{"formula": "the reaction Ru(CH3NC(CH3)NCH2)(Me-amd)(CO)2* → Ru(Me-amd)(CO)2* + CH3NC(CH3)NCH2* on Ru/Si-terminated CsCl-type RuSi(110)", "case": "Me-amd: N,N'-dimethylacetamidinate", "xc": "r²SCAN+rVV10//rev-vdW-DF2", "remark": "the same calculation in rev-vdW-DF2 missed its lab check", "forward barrier Ea,fwd, referenced to the adsorbed reactant [eV]": 1.01}